Calculated properties

Compound & Case & Method & Remark & Result \\
\hline
clean m-HfO₂(001) & F atom (bonded to 2 Hf of the surface; one of 3 alike) of reacted NF3 (split into N (on O) and 3 × F (on Hf)), at a coverage of 0.95/nm² & r2SCAN+rVV10 & the surface is metastable, as it has a lower form; other products may be lower & shortest bond length F-Hf (to the surface) 2.09 Å; longest bond length F-Hf (to the surface) 2.11 Å; height above the adsorbate-free surface's top heavy atom 0.3 Å \\
Al-doped wurtzite ZnO with Al on 12.5% of cation sites and charge-compensating vacancies on 6.25% of cation sites & stress-free, single Zn₃₉Al₆O₄₈ special quasirandom structure, lowest-barrier path found without constraints for polarization reversal in 48 formula units & LDA & not checked against measurements & switching barrier 34.1 meV per formula unit \\